Computed values

ordered In0.5Ga0.25Al0.25N in I-4, Si substituting for Ga (Si(Ga)), 1/4 substitution by DFT-PBE → lattice parameter a 4.783 angstrom, cell parameter along the c axis 9.294 angstrom, average distance from the dopant site to its 4 nearest neighbors 1.796 angstrom, ΔV_atom/V_atom -0.794 %